DFT results

Ti2WMoSe8 [Cm] by rVV10 => formation energy -0.68 eV/atom